DFT results

[MS2] monoclinic GeSi5 [P2/c], +3% equibiaxial strain in (001): average electron effective mass = 0.29 mₑ
[PBEsol+D3(BJ)] monoclinic In4Al2SbPAs4 [Cm]: average electron effective mass = 0.03 mₑ
[LDA] orthorhombic N [Immm]: average electron effective mass = 2.35 mₑ
[rev-vdW-DF2] trigonal ordered Ga0.5Al0.5Te0.125Se0.875 [P3m1], -1.5% equibiaxial strain in (0001): average electron effective mass = 0.53 mₑ
[PBEsol] CsKTeSe [P3m1], +1.2% uniaxial strain along [11-20]: average electron effective mass = 0.28 mₑ
[r2SCAN+D4] triclinic C6H2B2Cl2O4 [P-1], at p = 1 GPa (remark: doubtful): average electron effective mass = 1.84 mₑ
[r2SCAN] monoclinic ordered KAlS1.5Te0.5 [C2], in the unit cell of Ag2Al2S3Te: average electron effective mass = 0.53 mₑ
[PBEsol+D3(BJ)] K2CaPbCl6 [Fm-3m]: average electron effective mass = 0.56 mₑ
[LDA] trigonal ZnHgCdS3 [P3m1]: average electron effective mass = 0.08 mₑ
[mTASK] layered NbLiO2, uniaxially strained by -1.5% along [1-100]: average electron effective mass = 1.33 mₑ
[HSE06] tetragonal NiFr2H4 [I4/mmm]: average electron effective mass = 0.53 mₑ
[rev-vdW-DF2] monoclinic GaIn2BiTe6 [Cm]: average electron effective mass = 0.27 mₑ
[HSE06] AgCd2GaS4 [Pm]: average electron effective mass = 0.17 mₑ
[r2SCAN] orthorhombic NbKO3 [Amm2], at p = 10 GPa: average electron effective mass = 0.45 mₑ
[optB88-vdW] AgAuZnSiS4 [I-4], +2% biaxial strain in the (001) plane: average electron effective mass = 0.17 mₑ
[r2SCAN] tetragonal GaKSe2 [I-42d]: average electron effective mass = 0.32 mₑ
[PBEsol+D3] orthorhombic C4H10N2O2 [Pnma], -0.8% equibiaxial strain in (100): average electron effective mass = 2.25 mₑ
[optB88-vdW] monoclinic ZnCdMg4S6 [P2/m], at p = 2 GPa: average electron effective mass = 0.30 mₑ
[SCAN+rVV10] Mg4HgPbSe4Te2 [Cm], -3% biaxial strain in the (010) plane: average electron effective mass = 0.24 mₑ
[r2SCAN] CsRbMgI4 [Cmcm]: average electron effective mass = 0.48 mₑ
[r2SCAN+rVV10] triclinic C9H5N [P-1], at p = 2 GPa (remark: doubtful): average electron effective mass = 2.70 mₑ
[PBEsol] Sr2LuAsO6 [C2/m]: average electron effective mass = 0.40 mₑ
[TASK] triclinic C4H4Cl2 [P-1], at p = 1.5 GPa: average electron effective mass = 1.17 mₑ
[r2SCAN+D3(BJ)] rhombohedral ordered GaTe0.5Se0.25S0.25 [R3m]: average electron effective mass = 0.18 mₑ
[MS0] monoclinic Al2GaIn3As5P [Cm]: average electron effective mass = 0.07 mₑ
[r2SCAN] tetragonal ordered PbS0.5Se0.25Te0.25 [I-42m]: average electron effective mass = 0.41 mₑ
[r2SCAN+D3(BJ)] Lu2Se3 [R-3m]: average electron effective mass = 0.48 mₑ
[GLLB-SC] 1T-HfSe2 [P-3m1], +1.5% uniaxial strain along [0001]: average electron effective mass = 0.51 mₑ
[PBEsol] orthorhombic ordered Mg0.4Zn0.6O [Imm2], -4.5% (001) biaxial strain, out-of-plane dimension fixed: average electron effective mass = 0.26 mₑ
[PBEsol] chalcopyrite GaAgTe2 (remark: doubtful: the gap is so narrow that the bands may be inverted): average electron effective mass = 0.03 mₑ
[PBEsol] karrooite (MgTi2O5) [Cmcm] (remark: doubtful): average electron effective mass = 1.74 mₑ
[PBEsol] rhombohedral TaNaF6 [R-3m] (remark: doubtful): average electron effective mass = 1.71 mₑ